Simulation summary

LAK on r2SCAN geometries gives an O atom (bonded to 1 In, 1 Ga and 1 Zn; 3.36 Å from the defect) at interstitial H (charge -1; as H on metal; nearest metals In at 1.7 Å, Ga at 2.8 Å, Ga at 3.5 Å and Zn at 3.7 Å) in low-density amorphous InGaZnO4 (4.75 g/cm³) (remark: such values missed their lab check; a learned potential made the glass; usually not the lowest form at this charge; the sign means little, as η is near 1) a ¹⁷O quadrupole coupling constant (C_Q) of -4.29 MHz.